Calculated properties

compound	symmetry	system	theory	remark	result
gas-phase dissociative ionization e⁻ + InMe(hfac) → In(hfac)⁺ + CH3 + 2 e⁻	-	hfac: hexafluoroacetylacetonato	r2SCAN-D4//ωB97X-D3(BJ)	not checked against measurements	minimum energy thermochemically required for the reaction at 0 K 9.65 eV
the Al adatom on Al/Ni-terminated D513 Ni2Al3(11-20)	-	ideal cut	r2SCAN + transition-state theory with r2SCAN vibrations	this method missed its lab check on pure metals' adatoms; its lowest form is Al on Ni's site plus Ni adatom; this ideal face wouldn't be stable in equilibrium	log10[Dd (cm²/s)] across [001] at T = 300 °C -11.9
Ru(0001)-p(2×2)-O (θ = 1/4, hcp sites)	-	surface Ru atom (bonded to H and 9 Ru, and to Si of the adsorbate; 1.1 Å below the adsorbate-free surface's top heavy atom) beside reacted SiH2(NMe2)2 (split into C4H12N2Si (on O and Ru) and 2 × H (on Ru)), surface concentration Γ = 0.99 nm⁻²	PBEsol ΔSCF on r2SCAN+rVV10 geometries	its lab check passed, but had no case like this; other products may be lower	Ru 3d5/2 binding energy (referenced to the Fermi level, calibrated to one measured line) 279.69 eV; ΔBE(Ru 3d5/2) vs. the substrate peak -0.30 eV
O_i in a supercell of m-ZrO2(010) between TiN(001) electrode slabs	-	interface 1, 2.0 Å from the electrode's surface plane, 9.2×10¹³ /cm²	LAK	one site in one model; the defect moves or rebonds away from this site	number of electrons donated to the metal gate by the defect, Bader partitioning -0.76; QTAIM atomic charge of O -1.38 e
slab model of the monoclinic HfO2 (111) surface (P21/c, free-standing, 8 cation layers)	-	surface loading of 4 H2O for every 49 Å² of each face	r2SCAN+rVV10	not checked against measurements	formation energy relative to monoclinic P21/c bulk and gas-phase H2O at 0 K -29.5 meV per cation
4-layer stack of InSe in AbbA CaaC BccB CbbC stacking	-	sites labeled bottom to top, uppercase for anions and lowercase for cations	DFT (LDA)	not checked against measurements; the LDA lacks long-range dispersion	interlayer binding energy Eb per interface 10.07 meV/Å²
O⁻ + SnBr dissociation channel of isolated SnOBr⁻	-	-	ωB97M-V//ωB97X-D3(BJ)	not checked against measurements	ΔE of dissociation at 0 K 5.11 eV
gas-phase dissociative electron attachment e⁻ + InMe3(thf) → InMe3⁻ + THF	-	thf: tetrahydrofuran	B2GP-PLYP-D3(BJ)//ωB97X-D3(BJ)	not checked against measurements	minimum energy thermochemically required for the reaction at 0 K 0.43 eV
amorphous SiO2 surface model (OH coverage = 4.1 nm⁻²)	-	band of the antisymmetric Si-Cl stretch of Cl bonded to Si (3 modes per cell) at the reacting site after the step O-H* + Si2Cl6 → O-Si(SiCl3)Cl2* + HCl (SiCl3 = trichlorosilyl), simulation cell of 1.5 nm²	r2SCAN+rVV10	such values missed their lab check in r2SCAN+rVV10; one small patch, and a learned potential made the glass; the product may have lower forms	harmonic wavenumber of the lowest mode in the band 565 1/cm; highest harmonic normal-mode frequency within the band 611 1/cm
oxidative attack of peracetic acid on the Ge–Si bond of Ge(SiH3)2F–SiH3 (a cluster mimicking SiGe) in aqueous medium	-	reactants plus 3 explicit H2O, etchant conc. 1 M, multistep oxidative route	ωB97M-V/SMD//B3LYP-D4	this method missed its lab check; the change with temperature is unreliable; ωB97M-V's barriers for Ge and SiGe are far above those from measured etch rates	Gibbs free energy barrier at 80 °C (largest rise from the reactants or any preceding minimum) 95.8 kJ/mol; log10 of the Eyring rate constant per bond (s⁻¹) at 80 °C and 1 M etchant -1.3
SnO2 (tetragonal, P42/mnm) with 4.17% P occupancy of the Sn site (1.1×10²¹ cm⁻³)	-	periodic dopants in the neutral charge state, lattice vectors of the r2SCAN-relaxed undoped host, spin-orbit effects omitted	TASK on r2SCAN geometries	not checked against measurements	electron Fermi energy referenced to the conduction band edge 1.234 eV
SiC	P63mc	germanium substituting for carbon at a double Shockley-type stacking fault on (0001), (6,2) in Zhdanov notation,, 4H polytype, Zhdanov notation read towards the Si face, charge state 0	r2SCAN (VASP)	-	Bader charge of Ge at the site nearest the fault plane -1.9 e; minimum Ge–Si separation for the site nearest the fault plane 2.159 Å; off-center displacement of Ge at the site closest to the fault plane 0.01 Å; Bader charge of Ge far from the fault -1.9 e; minimum Ge–Si distance far from the fault plane 2.163 Å; Ge off-site displacement (far from the fault plane) 0.02 Å
gaseous Ag(MeCp)	-	-	PBE0-D3(BJ)	-	r_min(Ag–C), centre to ligand 2.156 Å; longest silver-carbon distance from centre to ligand 3.507 Å; q_IAO of the central Ag 0.47 e; Bader charge of the central Ag atom 0.34 e
a shorted capacitor of wurtzite GaN (0001) between Ti-ended TiB2(0001) electrodes	-	8 cation planes thick, AlB2-type TiB2 strained to fit the film, abrupt single-domain model	LDA on r2SCAN+rVV10 geometries	the same calculation in HSE06 missed its lab check; the electrode is strained by up to 5.2%; carriers spilled into the film in r2SCAN+rVV10, so barriers and fields reflect a pinned band edge, not the interface; in GaN, electron barriers came out too high and hole barriers too low	n-type SBH (polarization away from the interface) -0.11 eV; electron barrier height for polarization directed toward the interface 0.73 eV; hole Schottky barrier height with polarization pointing away from the interface 2.06 eV; Φp (P pointing toward the interface) 1.23 eV
thermal ALD of CoSi2 on Si-terminated CoSi2(111) from Co(iPr-dad)2, then SiH3CH3	-	doses: 10 Pa for 2 s then 100 Pa for 10 s, with 5 s purges, iPr-dad: 1,4-diisopropyl-1,4-diazabutadiene	a mean-field microkinetic model on optB88-vdW//rev-vdW-DF2 (worse than guessing on published processes)	this model missed its lab check; growth from the precursor alone may be false; the model has no sink for the precursor's carbon, so any that stays limits growth; no growth of CoSi2, with solid C favoured; that may be false, as this functional puts deposition too far uphill	net Co GPC at 100 °C 0.00 atoms/nm²; net Si GPC at 100 °C 0.00 atoms/nm²
Cl at the Σ13 (320)[001] STGB in fcc Cu	-	solute coverage of one atom per 0.69 nm²	DFT (r2SCAN)	only its sign was checked against measurements	solute-induced change in the work of separation per solute atom in the Rice-Wang model, solute staying where cleavage leaves it (negative = embrittling) -2.64 eV; change in work of separation per area, solute retained at the site exposed by cleavage -0.61 J m-2